Computed values

Crystal & Symmetry & System & Functional & Remark & Lowest principal value of the elastic dipole difference, saddle point minus orientation-averaged ground state (positive = expansive) [eV] & Second-largest eigenvalue of the migration dipole tensor P$_{sad}$ − ⟨P$_{gs}$⟩, ground state averaged over its orientations, positive sign for dilation [eV] & max. principal value of the migration dipole tensor, transition state minus orientational average of the ground state (> 0 for expansion) [eV] \\
\hline
BN (boron nitride) & F-43m, cubic & Al$_{i}$ diffusion, path: the lowest for long-range travel, charge +3 & r2SCAN & not checked against measurements & -20.7 & 15.6 & 15.6 \\
cubic boron monoarsenide & F-43m, cubic & Ti$_{i}$ diffusion, path: the lowest for long-range travel, charge +1 & HSE06 & a change of spin could lower the barrier; not checked against measurements & -6.2 & 9.6 & 13.7 \\